NO adsorbed on α-cristobalite SiO₂(101) with 2.4 –OSi(CH3)3 and 2.4 –OH per nm², coverage 0.61 × 10¹⁴ cm⁻², molecular state by RPBE-D3//r2SCAN+rVV10 (remark: not checked against measurements; one of several forms of this termination; at best metastable, as a reacted form is lower in r2SCAN+rVV10) => adsorption energy E_ads (negative = exothermic) -0.20 eV
MeCHO adsorbed on Si(100)-(2×1), with one Cl on each dimer atom, coverage 0.85 per nm², intact by ωB97M-V//r2SCAN+rVV10 (remark: not checked against measurements; at best metastable, as a reacted form is lower in r2SCAN+rVV10) => adsorption energy E_ads (negative = exothermic) -0.23 eV